Calculations on the reaction CH4(g) → CH3* + H* (dissociative adsorption; CH3 goes to the In rest atom and H to the In adatom) at an adatom and the nearest rest atom (bare In and bare In) on In-adatom-stabilized clean InN(0001)-(2×2) surface (lateral cell area of 1.30 nm²) with r2SCAN+rVV10 yield a TS distance between the C and In atoms that become bonded of 2.34 Å, a TS distance between the H and In atoms that become bonded of 2.31 Å, a d(C–H) at the TS (bond cleaved) of 1.62 Å and a lower bound on the magnitude of the imaginary frequency at the transition state of 1277 cm-1.